Calculated properties

* OsTe2 (space group Pnnm), (100) surface, 10.5 Å film: HSE06 hybrid DFT (remark: doubtful) workfunction 4.64 eV
* SnAsSe3 (space group #186): MS-PBEl D(E) averaged from about 0.2 eV below to about 0.2 eV above E_F 0.511 states/eV per atom